Simulation summary

According to RPBE, Nb on Co's site at the basal ⟨a⟩ edge dislocation in Co in P63/mmc (Burgers vector 1/3⟨11-20⟩, line along ⟨1-100⟩, glide plane (0001), one defect per 8.7 Å of line) has a dNN(Nb) at the dislocation core of 2.54 angstrom, a q_Löwdin(Nb) at the dislocation core of -0.12 e, a local magnetic moment of Nb at the dislocation core (Hirshfeld partitioning) of 0.59 Bohr magnetons, a distance from the dislocation core center to the most stable site of 3.1 angstrom and an excess Voronoi volume of its most stable site in the clean dislocation core of 6.3 %.
According to DFT (PBEsol), substitutional Nb on the W site at the 1/2⟨111⟩ screw dislocation in W (wolfram) in #229 (b = 1/2⟨111⟩, ξ ∥ ⟨111⟩, defect repeated periodically every 8.2 Å along the line) has a dNN(Nb) at the dislocation core of 2.68 angstrom, a q_Löwdin(Nb) at the dislocation core of 0.08 e, a distance from the dislocation core center to the most stable site of 3.0 angstrom and an excess Voronoi volume of its most stable site in the clean dislocation core of 1.4 %.